Computed values

* Heusler CuAuZn2 (Fm-3m), (111) surface, ending in Zn over Au: r²SCAN electron work function 4.41 eV
* Mo3P(101) surface (I-42m), terminated by half a plane of P, with Mo beneath: r²SCAN electron work function 4.34 eV